Computed values

GFN1-xTB (tight binding) gives monoclinic HfSi₇C₈ in Pm a V/N of 11.8 Å3/atom.
PBEsol predicts that orthorhombic GeWO₅ in Pmc2₁ has an E_form of -1.79 eV/atom.
HSE06@PBE predicts that orthorhombic Sr₂Zr₂OSe₅ in Amm2 has a calculated smallest valence-to-conduction band gap at the same k-point of 1.206 eV.
PBEsol predicts that hexagonal NaLiS₂ in P-6m2 has a mh* (harmonic average over directions) of 1.450 m0 and a ΔE relative to the P63/mmc configuration of 31.51 meV per atom.